| Crystal | Space group | Theory | Remark | Energy of mixing from Lu2O3 and La2O3 in the P-3m1 structure [meV/atom] |
|---|---|---|---|---|
| LaLuO3 | C2/m | r2SCAN-L | doubtful: it includes the strain energy of another functional's geometry | 41.02 |
| La3LuO6 | Cm | r2SCAN+D4 | doubtful: the cell and its end members may not have kept one structure | 33.43 |